Calculated properties

| crystal | symmetry | functional | atomic volume [A^3/atom] |
|---|---|---|---|
| C5H3ClCuN2O2 | Pc, no. 7 | r2SCAN+rVV10 | 11.7 |
| Nb3La2Si4 | P2_1/c, no. 14 | r2SCAN | 19.5 |